{"compound": "single-layer CuInP2S6 with the CuInP2S6 structure", "system": "unpolarized state clamped to the polar lattice, +2% equibiaxial strain", "method": "HSE06 on r2SCAN+rVV10 geometries", "remark": "not checked against measurements", "energy difference ΔE vs. the polar structure [meV per 10-atom cell]": 295.22}
{"compound": "CuInP2S6-type monolayer of CuInP2Se6", "system": "in a form with the mobile ion in the middle plane, moved towards the phosphorus, on the polar form's lattice", "method": "r²SCAN", "remark": "not checked against measurements", "energy difference ΔE vs. the polar structure [meV per 10-atom cell]": 159.54}